Simulation summary

| compound | symmetry | case | functional | remark | result |
|---|---|---|---|---|---|
| Cr2Rh3Zn(101) surface | No. 123 | slab thickness = 5.7 Å | DFT (PBEsol) | - | mean distance to the nearest neighbour 2.494 Å; distance between the film's outermost nuclei 4.588 Å; shortest distance between two atoms 2.424 Å |
| ordered GeS0.25Se0.75 | No. 4 | Cl-for-S substitution (Cl_S), substitution level 1/4 | r2SCAN+rVV10 | - | substitution energy 0.54 eV |
| Hg6SSe4Te | No. 8 | - | HSE06 hybrid DFT | - | energy of mixing from Hg3SSe2 and Hg3TeSe2 in the Cmc21 structure 4.911 meV/atom |
| ordered Hg2NI0.5Cl0.5 | No. 194 | - | HSE06 hybrid DFT | - | energy of mixing from Hg2NCl and Hg2NI in the P63/mmc structure -2.035 meV/atom |
| NiAs-type CuSn | - | Ni-for-Sn substitution (Ni_Sn), substitution level 1/16 | DFT (PBEsol) | - | density of states within about 0.4 eV of the Fermi level 0.386 states/eV per atom |
| Sc6ZnTe2 | P-62m | (10-10) surface, 6.7 Å film | BEEF-vdW | - | work function 3.44 eV |
| O2Sn | No. 62 | neutral Sn vacancy (V_Sn) (site 2 of 2), periodic cell with 48 atoms | DFT (PBEsol) | - | net spin moment of the cell 4 μB; largest spin moment on one atom 0.679 μB |
| Ga2InN3 | No. 31 | Cd-for-In substitution (Cd_In), substitution level 1/4 | RS-DDH | doubtful: the k-mesh, or the interpolation on it, may be too coarse | computed widest gap near the Fermi level 0.624 eV; net spin moment of the cell 0.500 μB; largest spin moment on one atom 0.164 μB |
| MgZn2V2O8 | C2/m | - | DFT (PBEsol) | - | computed band gap 2.80 eV |
| HfRu3Sc2 | No. 123 | neutral Sc-on-Hf antisite (Sc_Hf), periodic cell with 24 atoms | DFT (PBEsol) | - | density of states within about 0.4 eV of the Fermi level 0.782 states/eV per atom |
| ordered Cs0.5Rb0.5BrF | No. 63 | - | DFT (PBEsol) | - | shear modulus (Hill average) 7.78 GPa; Young's modulus (Hill average) 20.71 GPa; highest zone-centre vibration of the computed cell 288.1 cm⁻¹; energy of mixing from RbBrF and CsBrF in the I4/mmm structure 5.993 meV/atom; Poisson's ratio (Hill average) 0.330; longitudinal speed of sound in a polycrystal 2.743 km/s |
| MgSe3Y2 | - | slab cut parallel to the (001) plane, thickness: approx. 9 Å, indexing: ordered cell, substitution: Lu for outermost Y | PBEsol+SOC | - | density of states within about 0.2 eV of the Fermi level 0.587 states/eV per atom |
| O4TiV(010) surface | No. 11 | slab thickness = 7.3 Å | HISS | - | computed band gap 3.35 eV |
| ordered PbS0.25Se0.25Te0.5 | No. 10 | neutral Pb vacancy (V_Pb) (next to 2 S, 1 Se and 3 Te), 32-atom cell, chemical potentials of the pure elements | DFT (PBEsol) | - | formation energy 2.22 eV |
| Pd3Ta(001) surface | No. 59 | slab thickness = 4.8 Å | MS-PBEl | - | work function 4.82 eV |
| In5Ga3Se7S | P1 | - | PBEsol0 | - | computed widest gap near the Fermi level 1.914 eV; computed gap between filled and empty levels 1.914 eV |